Computed values

- clean (001) face of HfO2 in the monoclinic phase, surface Hf atom (bonded to 6 O, and to F of the adsorbate; 1.0 Å below the adsorbate-free surface's top heavy atom) beside reacted ClF3 (split into ClF (on O) and 2 × F (on Hf)), areal coverage of 0.95 per square nanometer: PBEsol ΔSCF on r2SCAN+rVV10 geometries (remark: its lab check passed, but had no case like this; the surface is metastable, as it has a lower form; its calibration, in a metal, may not carry over; other products may be lower; less sure for a transition metal in a compound) Hf 4f7/2 core ionization energy (relative to the vacuum level of the surface with no adsorbate, calibrated using one experimental peak) 21.75 eV